DFT results

With HSE06 ΔSCF on r2SCAN geometries, we obtain for an In atom (neighbours O at 2.07, 2.11, 2.14, 2.17 and 2.20 Å; nearest metal Zn at 3.06 Å; 2.31 Å from the defect) at an O vacancy (charge +2; the missing O was bonded to 2 In, 1 Ga and 1 Zn; nearest metals In at 2.3 Å, Zn at 2.4 Å, In at 2.5 Å, Ga at 2.8 Å and Zn at 3.3 Å) in a-InGaZnO4 (remark: not checked against measurements; a learned potential made the glass; without the cell's charged background, about 0.2 eV higher per unit of positive charge) a core-level In 3d binding-energy shift (relative to its element's mean in the defect-free film) of 0.56 eV.